Calculated properties

Within HSE, PbSnS2 in #12 (remark: doubtful: it includes the strain energy of another functional's geometry) is found to have a ΔHf of -0.46 eV atom⁻¹.
Cs2IrFCl5 in #107 was studied in r2SCAN+D3(BJ), where its ΔHf equals -1.67 eV atom⁻¹.
LaN2 in I4/mmm was studied in HSE, where its ΔHf equals -0.74 eV atom⁻¹.
Nb2WB6 in R-3m was studied in GGA-PBEsol, where its ΔHf equals -0.58 eV atom⁻¹.
BaVAs2O8 in #12 was studied in GGA-PBEsol, where its ΔHf equals -1.94 eV atom⁻¹.
Within r2SCAN+SOC, LaSnSe in #129 is found to have a ΔHf of -1.54 eV atom⁻¹.
Sr3Zn6Al3Si2Ge in #5 was studied in SevenNet-l3i5 (machine-learned potential), where its ΔHf equals -0.34 eV atom⁻¹.
Within OFR2, Ti2Ni3 in #63 (remark: doubtful: it includes the strain energy of another functional's geometry) is found to have a ΔHf of -0.44 eV atom⁻¹.